First-principles data

r²SCAN+rVV10//rev-vdW-DF2 predicts that the reaction TiCpCl3* → TiCl3* + (Cp)* on Si-terminated C54-TiSi2(111) precovered with 8.8 Si per nm² (surface cell area 1.36 nm²) (remark: the same calculation in rev-vdW-DF2 missed its lab check on clean surfaces' barriers) has a barrier height from the adsorbed reactant to the transition state of 1.55 eV and an apparent activation barrier, referenced to the gas-phase reactant of 0.96 eV. r²SCAN+rVV10//rev-vdW-DF2 gives the SiI2-elimination step cyclo[C(CH3)(SiI2)CHCHCHCH]* → (MeCp)* + SiI2* on an Si-terminated ZrSi2(021) slab (cell axes ordered c < a < b) (remark: the same calculation in rev-vdW-DF2 missed its lab check) a barrier height from the adsorbed reactant to the transition state of 0.42 eV. rev-vdW-DF2 gives *AlFI2 → *AlFI + *I on Ni2Al3(10-11) (Al-terminated) (remark: this method missed its lab check) a barrier height from the adsorbed reactant to the transition state of 0.34 eV and an apparent activation barrier, referenced to the gas-phase reactant of -2.45 eV. optB88-vdW//rev-vdW-DF2 gives the reaction Al(EtCp)(CH3)2* → Al(EtCp)(CH3)* + CH3* on Al-terminated RuAl(100) (remark: the same calculation in rev-vdW-DF2 missed its lab check; an adsorbate's ring lies on the surface, and has nearly left its metal) a barrier height from the adsorbed reactant to the transition state of 0.92 eV. rev-vdW-DF2 gives *SiI3 → *SiI2 + *I on Mo5Si3(110) (Si-terminated) (remark: this method missed its lab check; the barrier may be too low, as DFT didn't follow the whole path; the saddle is mainly another motion than the bond's breaking) a barrier height from the adsorbed reactant to the transition state of 0.04 eV. r²SCAN+rVV10//rev-vdW-DF2 predicts that the reaction HCHO* → HCO* + H* on Rh(111) precovered with 1.9 (MeCp) per nm² (1.57 nm² cell) (remark: the same calculation in rev-vdW-DF2 missed its lab check on clean surfaces' barriers; the slab's lower magnetic state isn't used) has a barrier height from the adsorbed reactant to the transition state of 0.02 eV and an Ea,rev (from separately adsorbed products) of 0.66 eV. optB88-vdW//rev-vdW-DF2 gives the reaction Ni(Me-amd)* → Ni* + Me-amd* on Si-terminated NiSi2(111) precovered with 5.2 CH3 per nm² (1.15 nm² cell, Me-amd: N,N'-dimethylacetamidinate) (remark: the same calculation in rev-vdW-DF2 missed its lab check on clean surfaces' barriers; the barrier may be too high, as the path starts above the reactants' lowest state; the saddle has no imaginary mode on a rigid slab) a barrier height from the adsorbed reactant to the transition state of 1.41 eV, an Ea,rev (from separately adsorbed products) of 1.17 eV and a ΔETS relative to the clean surface (gas-phase reference for both) of 0.55 eV. r²SCAN+rVV10//rev-vdW-DF2 predicts that SiHCl3* → SiCl3* + H* on tetragonal MoSi2(112), Si-terminated, 2.4 (CH3)3CN nm⁻² precoverage (surface cell area 1.65 nm²) (remark: the same calculation in rev-vdW-DF2 missed its lab check on clean surfaces' barriers; the barrier may be too low, as DFT didn't follow the whole path) has a barrier height from the adsorbed reactant to the transition state of 0.71 eV and an apparent activation barrier, referenced to the gas-phase reactant of 0.34 eV. RPBE//rev-vdW-DF2 gives the reaction Si2H6* → 2 SiH3* on Si-terminated NbSi2(10-12) precovered with 3.9 N(CH3)2 per nm² (1.53 nm² cell) (remark: the layer rearranges into a higher form than its reference, and a lower one may exist; an adsorbed state may be short-lived; an earlier saddle may be higher; the reactant is unbound in this method, so this means little) a barrier height from the adsorbed reactant to the transition state of 0.46 eV. optB88-vdW//rev-vdW-DF2 predicts that the reaction ZrF3* → ZrF2* + F* on Al-terminated D023-ZrAl3(110) (remark: the same calculation in rev-vdW-DF2 missed its lab check) has a barrier height from the adsorbed reactant to the transition state of 0.69 eV. r²SCAN+rVV10//rev-vdW-DF2 predicts that the elementary step Al(CH3)2Cl* → Al(CH3)Cl* + CH3* over Al/Ni-terminated NiAl(110) at an iPr-dad precoverage of 1.2 per nm² (1.64 nm² cell, iPr-dad: 1,4-diisopropyl-1,4-diazabutadiene) (remark: the same calculation in rev-vdW-DF2 missed its lab check on clean surfaces' barriers) has a barrier height from the adsorbed reactant to the transition state of 0.37 eV and an apparent activation barrier, referenced to the gas-phase reactant of -1.15 eV. r²SCAN+rVV10//rev-vdW-DF2 gives the dissociation of adsorbed SiHCl into adsorbed SiH and Cl on the Co/Si-terminated CoSi2(110) surface (remark: the same calculation in rev-vdW-DF2 missed its lab check) a barrier height from the adsorbed reactant to the transition state of 0.28 eV.